First-principles data

- TaWMo2P4 [Pmm2]: r2SCAN density of states within about 0.2 eV of the Fermi level 0.356 states/eV per atom
- orthorhombic Ru3Co [Cmmm]: LDA (remark: doubtful) density of states within about 0.2 eV of the Fermi level 1.734 states/eV per atom, mean Fermi velocity 3.073 10⁵ m/s, largest spin moment on one atom 1.474 μB
- AuPbO2 [P63/mmc]: revPBE density of states within about 0.2 eV of the Fermi level 0.365 states/eV per atom
- PdPTe [Cm], +1% uniaxial strain along [100]: LDA density of states within about 0.2 eV of the Fermi level 0.416 states/eV per atom, mean Fermi velocity 7.670 10⁵ m/s, energy relative to the unstrained cell 0.454 meV/atom, uniaxial stress, positive in tension 0.832 GPa